Simulation summary

Calculations on tetragonal (P42/nmc) Hf0.5Zr0.5O2 with Sc on 12.5% of the cation sites and Nb on 12.5% of the cation sites (stress-free, one quasi-random Hf12Zr12Sc4Nb4O64 cell) with r2SCAN+rVV10 yield an average Born effective charge of Sc of 4.07 e, an average Born effective charge of Hf of 5.35 e, an average Born effective charge of Zr of 5.44 e, an average Born effective charge of Nb of 6.10 e and an average Born effective charge of O of -2.66 e.
With scalar-relativistic r2SCAN, we obtain for an isolated He⁰–Zn⁰ atom pair (lowest electronic state found, spin-unrestricted) an expectation value of S² at a separation of 2 Å of 0.00, an expectation value of S² at a separation of 2.2 Å of 0.00, an expectation value of S² at a separation of 2.4 Å of 0.00, an expectation value of S² at a separation of 2.6 Å of 0.00, an expectation value of S² at a separation of 2.8 Å of 0.00 and an expectation value of S² at a separation of 3 Å of 0.00.
Calculations on the band of the bend of OH bonded to In and Si (one mode per cell) at the reacting site after the step O-H* + InMe3 → O-InMe2* + CH4 on α-cristobalite SiO2(101) with 4.9 single silanols per nm² (1.6 nm² cell) with PBEsol (remark: not checked against measurements; the product may have lower forms) yield a per-cell infrared absorption intensity for light polarized normal to the surface of 43 km/mol.
Calculations on a Si atom (bonded to 4 O at 1.60 to 1.63 Å; 6.0 Å into the amorphous SiO2 from the interface) in a stack of amorphous SiO2 on β-Ga2O3(-201) with r2SCAN ΔSCF on HSE06 geometries (remark: atoms' shifts narrowly missed their lab check; one small model of the interface; the frozen core made Si's shifts 12% too large in test molecules) yield an EB − ⟨EB⟩ for Si 2p (average taken inside the amorphous SiO2) of -0.12 eV.